| Crystal | Theory | Result |
|---|---|---|
| 2D heterostructure Mo₀.₅W₀.₅S₂/MoTeSe | HSE06 with r²SCAN's spin-orbit shift | computed energy gap of MoTeSe 1.592 eV; computed energy gap of Mo₀.₅W₀.₅S₂ 2.051 eV |
| 2D heterostructure tungsten disulfide/MoSi₂N₄ | HSE06 with r²SCAN's spin-orbit shift | computed energy gap of MoSi₂N₄ 2.396 eV; computed energy gap of WS₂ 2.044 eV |